First-principles data

Within r2SCAN ΔSCF on r2SCAN+rVV10 geometries, an N atom (in C11H25HfN3; bonded to H, 2 C and Hf; donating an H bond to O; N-C 1.47 to 1.48 Å, N-Hf 2.31 Å) of reacted HfCp(NMe2)3 (turned into C11H25HfN3 (with H2 from the slab, on O)) on alpha-quartz SiO2(0001) bearing 9.7 geminal silanol groups per square nanometer (adsorption density 0.70 nm⁻²) (remark: not checked against measurements; other products may be lower) is found to have a core-level N 1s binding-energy shift (relative to N bonded to 2 C and Hf in gaseous HfCp(NMe2)3) of 2.64 eV, an initial-state part of the N 1s shift (relative to N bonded to 2 C and Hf in gaseous HfCp(NMe2)3) of 2.87 eV and a final-state (screening) part of the N 1s shift (relative to N bonded to 2 C and Hf in gaseous HfCp(NMe2)3) of -0.23 eV.